Computed values

When an unsupported 6-cation-layer HfO2 (101) slab cleaved from the tetragonal P42/nmc phase (indexed on a 3.6 × 3.6 × 5.2 Å cell, 1×2 cell, bare, doped with 2 La for Hf and 1 O vacancy per 89 Å² cell, dopants in the middle layers) is calculated with r2SCAN+rVV10 (remark: not checked against measurements; the doped film is only metastable), the average effective coordination number (ECN) of lanthanum atoms is 7.85, the average La–ligand distance in the first coordination shell is 2.423 Å, the avg. La partial charge (Bader) is 2.16 e, the d_min(La–La) is 6.13 Å, the shortest La–V_O distance is 4.01 Å and the bond-vector change averaged over bonds far from the dopants is 0.15 Å.
When a vacuum-separated ZrO2 (-111) slab containing 6 cation layers and constructed from the monoclinic structure (space group P21/c) (bare, doped with 1 La for Zr and 1 interstitial H per 44 Å² cell, dopants in the outermost cation layer) is calculated with r2SCAN+rVV10 (remark: not checked against measurements), the average effective coordination number (ECN) of lanthanum atoms is 5.9, the average La–ligand distance in the first coordination shell is 2.391 Å, the avg. La partial charge (Bader) is 2.16 e, the closest La···H contact distance is 3.42 Å and the bond-vector change averaged over bonds far from the dopants is 0.01 Å.